First-principles data

ScNbSi₄(110) surface (F222), 4.2 Å film; DFT (PBEsol); density of states within about 0.2 eV of the Fermi level: 0.615 states/eV per atom
VMoCo₂Si₂ (P4̄m2); DFT (PBE); energy of mixing from VCoSi and MoCoSi in the F-43m structure: -4.896 meV/atom